Simulation summary

HfO2 in the monoclinic P21/c phase, Al substituting on 6.25% of cation sites and F on 3.12% of anion sites, unstressed, disorder represented by a single Hf30Al2O62F2 quasirandom cell / DFT-r2SCAN (remark: not checked against measurements) / ΔE relative to the polar Pca2_1 phase: -61.0 meV per formula unit
non-polar Pbcn-phase HfO2:Sn (6.25% cation-site substitution) with uncompensated vacancies on 1.56% of the O sites, unstressed, disorder represented by a single Hf30Sn2O63 quasirandom cell / DFT-PBEsol (remark: not checked against measurements) / ΔE relative to the polar Pca2_1 phase: 53.4 meV per formula unit
antipolar orthorhombic (Pbca) ZrO2 with La on 3.12% of the cation sites, Gd on 3.12% of the cation sites and compensating vacancies on 1.56% of the O sites, stress-free, one quasi-random Zr30LaGdO63 cell / DFT-PBEsol (remark: not checked against measurements) / ΔE relative to the polar Pca2_1 phase: -9.4 meV per formula unit
orthorhombic antipolar HfO2 (space group No. 61, Pbca) containing erbium on 12.5% of its cation sites and charge-balancing oxygen vacancies on 3.12% of its O sites, unstressed, disorder represented by a single Hf28Er4O62 quasirandom cell / r2SCAN+rVV10 (remark: not checked against measurements) / ΔE relative to the polar Pca2_1 phase: -5.1 meV per formula unit
non-polar orthorhombic (Pbcn) HfO2 with uncompensated vacancies on 6.25% of the O sites, relaxed lattice, Hf32O60 simulation cell / DFT-PBEsol (remark: not checked against measurements) / ΔE relative to the polar Pca2_1 phase: 98.7 meV per formula unit
P21/c monoclinic phase of HfO2 with Dy dopants at 6.25% of cation sites and charge-neutralizing O vacancies at 1.56% of sites, unstressed, disorder represented by a single Hf30Dy2O63 quasirandom cell / DFT (LDA) (remark: not checked against measurements) / ΔE relative to the polar Pca2_1 phase: -37.5 meV per formula unit
antipolar orthorhombic (Pbca) HfO2 with Y on 3.12% of the cation sites and F on 1.56% of the anion sites, stress-free, one quasi-random Hf31YO63F cell / HSE06 on r2SCAN+rVV10 geometries (remark: not checked against measurements) / ΔE relative to the polar Pca2_1 phase: -11.8 meV per formula unit
Gd/Nb co-doped tetragonal ZrO2 (P42/nmc) with 3.12% Gd and 3.12% Nb on the cation sites, unstressed, disorder represented by a single Zr30GdNbO64 quasirandom cell / DFT-PBEsol (remark: the same calculation in r2SCAN+rVV10 missed its lab check) / ΔE relative to the polar Pca2_1 phase: 19.7 meV per formula unit
Y,Ga-codoped m-Hf0.5Zr0.5O2 (P21/c), 6.25% Y and 6.25% Ga per cation site, compensating V_O on 3.12% of O sites, unstressed, disorder represented by a single Hf14Zr14Y2Ga2O62 quasirandom cell / DFT-PBEsol (remark: not checked against measurements) / ΔE relative to the polar Pca2_1 phase: -36.9 meV per formula unit
tetragonal (P42/nmc) Hf0.5Zr0.5O2 co-doped with Al on 12.5% and Ce on 6.25% of the cation sites, with compensating vacancies on 3.12% of the O sites, unstressed, disorder represented by a single Hf13Zr13Al4Ce2O62 quasirandom cell / DFT (LDA) (remark: the same calculation in r2SCAN+rVV10 missed its lab check; the tetragonal cell is distorted, and is tetragonal only on average) / ΔE relative to the polar Pca2_1 phase: -53.9 meV per formula unit
t-phase ZrO2 (P42/nmc) with 6.25% Er (cation-site basis) and 1.56% compensating O vacancies (O-site basis), unstressed, disorder represented by a single Zr30Er2O63 quasirandom cell / DFT (LDA) (remark: the same calculation in r2SCAN+rVV10 missed its lab check) / ΔE relative to the polar Pca2_1 phase: -21.8 meV per formula unit
Lu/Ta co-doped tetragonal ZrO2 (P42/nmc) with 12.5% Lu and 12.5% Ta on the cation sites, unstressed, disorder represented by a single Zr24Lu4Ta4O64 quasirandom cell / HSE06 on r2SCAN+rVV10 geometries (remark: the same calculation in r2SCAN+rVV10 missed its lab check) / ΔE relative to the polar Pca2_1 phase: 5.4 meV per formula unit
In/Ta co-doped tetragonal HfO2 (P42/nmc) with 12.5% In and 12.5% Ta on the cation sites, unstressed, disorder represented by a single Hf24In4Ta4O64 quasirandom cell / r2SCAN+rVV10 (remark: this method missed its lab check; the tetragonal cell is distorted, and is tetragonal only on average) / ΔE relative to the polar Pca2_1 phase: 60.9 meV per formula unit
monoclinic P21/c Hf0.5Zr0.5O2 doped with 9.38% Si on the cation sites, unstressed, disorder represented by a single Zr15Hf14Si3O64 quasirandom cell / DFT-PBEsol (remark: not checked against measurements; the monoclinic phase is strongly distorted) / ΔE relative to the polar Pca2_1 phase: -53.0 meV per formula unit
P21/c monoclinic phase of HfO2 with Pb dopants at 3.12% of cation sites and charge-neutralizing O vacancies at 1.56% of sites, unstressed, disorder represented by a single Hf31PbO63 quasirandom cell / DFT-r2SCAN (remark: not checked against measurements) / ΔE relative to the polar Pca2_1 phase: -45.3 meV per formula unit
m-phase Hf0.5Zr0.5O2 (P21/c) containing indium at 12.5% and niobium at 12.5% of all cations, unstressed, disorder represented by a single Hf12Zr12In4Nb4O64 quasirandom cell / DFT-r2SCAN (remark: not checked against measurements) / ΔE relative to the polar Pca2_1 phase: -42.0 meV per formula unit